[LDA] NiSi, (100) film, about 8 Å thick: mean density of states in a window of roughly ±0.2 eV centred on E_F = 0.556 states/eV per atom
[PBEsol] As2 Ni2 Sr1 (I4/mmm, No. 139): mean density of states in a window of roughly ±0.2 eV centred on E_F = 0.539 states/eV per atom
[LDA] Co2 Ni1 Si6(11-20) slab (P-3m1, No. 164), 3.8 Å thin film: mean density of states in a window of roughly ±0.2 eV centred on E_F = 0.506 states/eV per atom
[PBE+SOC] MgAg2 (Immm), (001) surface, 13.3 Å film: mean density of states in a window of roughly ±0.2 eV centred on E_F = 0.287 states/eV per atom
[PBE] BaSn (Cmcm), (100) surface, 8.1 Å film: mean density of states in a window of roughly ±0.2 eV centred on E_F = 1.131 states/eV per atom
[WC] orthorhombic CrB(001) slab, 8.7 Å thin film (remark: doubtful): mean density of states in a window of roughly ±0.2 eV centred on E_F = 0.953 states/eV per atom
[r2SCAN] FeB-type YNi(010) slab, 8.2 Å thin film: mean density of states in a window of roughly ±0.2 eV centred on E_F = 0.711 states/eV per atom
[optB88-vdW] fcc Al: mean density of states in a window of roughly ±0.2 eV centred on E_F = 0.414 states/eV per atom, mean magnitude of the group velocity on the Fermi surface = 14.54 10⁵ m/s
[revPBE] L12 Fe3Pt(111) slab, 8.6 Å thin film: mean density of states in a window of roughly ±0.2 eV centred on E_F = 1.202 states/eV per atom, spin polarisation near the Fermi level = -78.65 %, maximum local spin moment = 2.871 μB
[PBE] Nb1 O4 Ti1 (I-4m2, No. 119): mean density of states in a window of roughly ±0.2 eV centred on E_F = 0.588 states/eV per atom, spin polarisation near the Fermi level = 73.48 %, maximum local spin moment = 0.460 μB
[PBE] Co1 Fe1(010) slab (Cmmm, No. 65), 10.1 Å thin film: mean density of states in a window of roughly ±0.2 eV centred on E_F = 0.911 states/eV per atom, spin polarisation near the Fermi level = -68.98 %, maximum local spin moment = 2.838 μB
[RPBE] bcc Mo(001) slab, 7.8 Å thin film: mean density of states in a window of roughly ±0.2 eV centred on E_F = 1.380 states/eV per atom
[r2SCAN] φ-AgIn2 (I4/mcm), (101) surface, 8.9 Å film (remark: doubtful): mean density of states in a window of roughly ±0.2 eV centred on E_F = 0.327 states/eV per atom
[PBE] Al1 Cu1, (100) thin film, about 9 Å thick, with titanium in place of the outermost aluminum: mean density of states in a window of roughly ±0.2 eV centred on E_F = 0.523 states/eV per atom
[PBEsol] La1 Rh1 Si3(100) slab (I4mm, No. 107), 4.3 Å thin film: mean density of states in a window of roughly ±0.2 eV centred on E_F = 0.682 states/eV per atom
[BLYP] L12 Ni3Fe(111) slab (Pm-3m, No. 221), 6.1 Å thin film: mean density of states in a window of roughly ±0.2 eV centred on E_F = 0.913 states/eV per atom, spin polarisation near the Fermi level = -68.82 %, maximum local spin moment = 2.961 μB